First-principles data

monoclinic zirconium dioxide (#14), complex formed by Ga incorporated on the Zr sublattice and an O monovacancy, charge -1, on the O site with 3 Zr at 2.05 to 2.16 Å / r2SCAN (remark: such values missed their lab check, which had only other elements) / initial-state Zr 3d core-level binding energy shift relative to the pristine crystal for an atom 2.5 Å from the defect center -0.24 eV / initial-state Zr 3d core-level binding energy shift relative to the pristine crystal for an atom 2.6 Å from the defect center 0.06 eV / initial-state Zr 3d core-level binding energy shift relative to the pristine crystal for an atom 4.0 Å from the defect center -0.31 eV / initial-state Zr 3d core-level binding energy shift relative to the pristine crystal for an atom 4.2 Å from the defect center -0.34 eV / initial-state Zr 3d core-level binding energy shift relative to the pristine crystal for an atom 4.4 Å from the defect center -0.31 eV / initial-state Zr 3d core-level binding energy shift relative to the pristine crystal for an atom 4.8 Å from the defect center -0.37 eV
HfZrO4 (Pc), Al on Hf's site next to Al on Zr's site, polar orthorhombic phase, Hf and Zr in alternate (001) planes, charge -2 / r2SCAN (remark: such values missed their lab check, which had only other elements) / initial-state Zr 3d core-level binding energy shift relative to the pristine crystal for an atom 2.8 Å from the defect center -0.53 eV / initial-state Hf 4f core-level binding energy shift relative to the pristine crystal for an atom 3.0 Å from the defect center -0.65 eV / initial-state Hf 4f core-level binding energy shift relative to the pristine crystal for an atom 5.3 Å from the defect center -0.24 eV